DFT results

Sn4InTe5 (R-3m) / r2SCAN+rVV10 / density 6.54 g/cm³ / energy above competing phases 17 meV/atom / cohesive energy 3.20 eV/atom / states at Fermi level 0.31 per eV per atom
Ag4TeSe5 (P1) / r2SCAN+rVV10 / net moment 0.00 μB per atom
BeCd3O4 (Pmn21) / an optimally tuned hybrid (PBE-based) / tuned share of exact exchange at short range 25.5 % / spread of the Wannier function that it's tuned on 1.79 Å²
AlHf2N MAX phase (P63/mmc) / HSE06 / density 10.55 g/cm³ / energy above competing phases 15 meV/atom
Sn2Hg3Ag4Se9 (P1) / r2SCAN+rVV10 / calculated band gap 0.11 eV
MgAg2SiS4 (Pc) / r2SCAN / electronic permittivity by r2SCAN 5.17
Sc2SrO4 (Pnma) / r2SCAN / volume 12.5 Å³ per atom
Cu6Zn3As4S12 (P1), neutral S vacancy / r2SCAN / change of the net moment by a vacancy 0.00 μB
LuInO3 (P63cm) / r2SCANh / calculated least direct gap 3.31 eV / calculated band gap with spin-orbit coupling 3.13 eV / density 8.34 g/cm³ / energy above competing phases 30 meV/atom [expt.: density = 8.3 g/cm³]
Hf2Ni3Al5 (Cmc21), (001) surface, no spin / r2SCAN / surface energy 2.10 J/m²
Sn2Mn3Cu3Li4O16 (C2/m) / r2SCAN / shear modulus 61 GPa / Young's modulus 157 GPa
AuBi7As8S24 (P1) / r2SCAN+rVV10 / density 5.27 g/cm³ / energy above competing phases 67 meV/atom / cohesive energy 3.22 eV/atom
CuIr2Sc3 (P-3m1) / r2SCAN (remark: 40% if the elements aren't told apart) / share of the equilibrium shape on its main form of face 23 %
V2Ba2O5 (P4/mmm), (111) facet / r2SCAN / surface energy 0.76 J/m²
ZrNbO4F (P2221) / r2SCAN / energy of formation -3.23 eV per atom
IrNi15Sr16O48 (P-1) / r2SCAN+U / energy of formation -1.85 eV per atom
CuTi3O (Cmcm), (130) facet / r2SCAN+rVV10 / work function 3.92 eV
AgZn2InTe4 (I-4), (100) surface, slab: large / the study of adsorption in HSE06+D4 (starting from r2SCAN+rVV10's structures) / adsorption energy of CO by HSE06+D4 -0.26 eV
V2TiN (P4/nmm), (001) facet / r2SCAN / adsorption energy of whole H2O in r2SCAN -0.60 eV
Be2GeSiN4 (Pc) / r2SCAN+rVV10 / density 4.15 g/cm³ / energy above competing phases 3 meV/atom / cohesive energy 5.61 eV/atom
RhTe2 (Pa-3), (210) surface / PBEsol / surface energy 0.77 J/m²
BiKP2S6 (P21) / r2SCAN / shear modulus 9 GPa / Young's modulus 23 GPa
Cr5Si (P-3m1), (11-20) surface / r2SCAN / surface energy 2.32 J/m²
Cu2HfGa (P63/mmc) / r2SCAN / density 10.56 g/cm³ / energy above competing phases 25 meV/atom / cohesive energy 4.59 eV/atom / states at Fermi level 0.37 per eV per atom
Pb3Te4 (C2/m), no spin / r2SCAN+rVV10 / volume 35.9 Å³ per atom
Y2OBr2 (C2/m) / r2SCAN+rVV10 (remark: the magnetic order is undecided) / largest atomic moment 0.12 μB / magnetisation 0.09 T / size of the spin polarisation at Fermi level 12 %
LiScB2O5 (P-1) / HSE06 / net moment 0.00 μB per atom
CaSrSi3 (Cmcm), (131) facet / LDA / work function 3.72 eV
SnHf3O8 (P2) / HSEsol / net moment 0.00 μB per atom
Zr3Sb (I-4) / r2SCAN / shear modulus 52 GPa / Young's modulus 135 GPa
Ga3Co2Mn (P-3m1) / r2SCAN / bulk modulus 154 GPa
Rb2RuO4 (Pnma) / r2SCAN / density 4.01 g/cm³ / energy above competing phases -60 meV/atom / cohesive energy 4.21 eV/atom